Compound & Symmetry & System & Method & Remark & Result \\
\hline
BaAu2O4 & I41/a & electrons & r2SCAN with spin–orbit coupling & The electrons are so heavy that they may hop rather than move in bands, which the calculation assumes & Seebeck coefficient α for a doping density of 1e+18/cm³ at 900 K -823 μV/K; Seebeck coefficient α for a doping density of 1e+19/cm³ at 900 K -626 μV/K; Seebeck coefficient α for a doping density of 1e+20/cm³ at 900 K -428 μV/K; Seebeck coefficient α for a doping density of 1e+21/cm³ at 900 K -229 μV/K \\
chalcopyrite CdSiAs₂ & - & at T = 300 K & r²SCAN & - & a-axis phonon thermal conductivity κph 8.0 W/mK; lattice thermal conductivity along [010] 8.0 W/mK; lattice part of the thermal conductivity along c 7.1 W/mK \\